Calculated properties

DFT-HSE06 gives the V_O-H_i associate in monoclinic HfO2 [P21/c] (at the O site with 3 Hf neighbors (average distance 2.08 Å), spin moment 1 μB in the +2 charge state and 0 μB in the +1 charge state, with the +1 charge state in a metastable structure) (remark: one charge is never the lowest (negative U); the pair isn't bound at some charges; such values missed their lab check) a full width at half maximum of the emission band at 0 K for electron capture at charge +2 of 0.46 eV.
DFT-r2SCAN gives Os_Al in 2H-AlN (spin magnetic moments of 1 and 0 μB in charge states +2 and +1, respectively) (remark: such values missed their lab check) a full width at half maximum of the emission band at 0 K for electron capture at charge +2 of 0.47 eV.
DD-r2SCAN gives Cu_Ga in zinc-blende GaSb (spin magnetic moments of 1 and 0 μB in charge states -1 and -2, respectively) (remark: depends on the cell's size; such values missed their lab check) a full width at half maximum of the emission band at 0 K for electron capture at charge -1 of 0.05 eV and a FWHM at 0 K of the luminescence from hole capture by a centre of charge -2 of 0.05 eV.
HISS gives the F_C-V_C associate in 4H-SiC (hexagonal and quasi-cubic C sites, net spin 0 μB at charge +1 and 1 μB at charge 0, metastable configuration at charge 0) (remark: it has rearranged away from the named sites; such values missed their lab check) a full width at half maximum of the emission band at 0 K for electron capture at charge +1 of 0.39 eV and a FWHM at 0 K of the luminescence from hole capture by a centre of charge 0 of 0.42 eV.
HISS predicts that Co_La in A-type La2O3 (spin magnetic moments of 4 and 3 μB in charge states 0 and -1, respectively) (remark: such values missed their lab check) has a full width at half maximum of the emission band at 0 K for electron capture at charge 0 of 0.59 eV.
DD-r2SCAN predicts that Re_C in cubic diamond (C) (spin magnetic moments of 1 and 0 μB in charge states 0 and -1, respectively) (remark: such values missed their lab check) has a full width at half maximum of the emission band at 0 K for electron capture at charge 0 of 0.13 eV and a FWHM at 0 K of the luminescence from hole capture by a centre of charge -1 of 0.12 eV.
DFT-r2SCAN predicts that the Al_Si-C_Si associate in β-Si3N4 [P63/m] (total magnetic moment 1 μB for q = 0 and 0 μB for q = -1, metastable configuration at q = -1) (remark: such values missed their lab check) has a full width at half maximum of the emission band at 0 K for electron capture at charge 0 of 0.62 eV.
HISS gives Mg on Ga's site next to a vacancy of Ga in beta-Ga2O3 [C2/m] (on the Ga site with 4 O neighbours at a mean 1.84 Å and the Ga site with 6 O neighbours at a mean 2.00 Å, net spin 1 μB at charge +1 and 2 μB at charge 0, in a metastable form at charge +1 and 0) (remark: the same atoms are lower as another defect; may be a broken-symmetry spin state; one charge is never the lowest (negative U); the pair isn't bound at some charges; such values missed their lab check) a full width at half maximum of the emission band at 0 K for electron capture at charge +1 of 0.58 eV.